First-principles data

PbGe3Si14C2 [#6], (100) biaxial strain, ε = -1%
functional: PBEsol
volume: 19.1 Å³ per atom

Nb2NiBi [#11]
functional: r²SCAN
electronic DOS in a window of about ±0.2 eV centered on the Fermi energy: 0.810 states/eV per atom
VRH shear modulus G: 34.23 GPa
Hill Young's modulus E_H: 95.05 GPa
Poisson's ratio (Hill): 0.388
speed of sound (longitudinal, polycrystalline): 4.269 km s⁻¹
polycrystalline shear wave velocity: 1.824 km s⁻¹

aluminium monosulfide [#194]
functional: r²SCAN+D3(BJ)
harmonic average of the effective mass of holes over crystal directions: 0.690 m₀

BaLaO6I [#149]
functional: SevenNet-0 (machine-learned potential)
wavenumber of the lowest-lying optical phonon at the Brillouin zone centre (negative if imaginary): 16.39 1/cm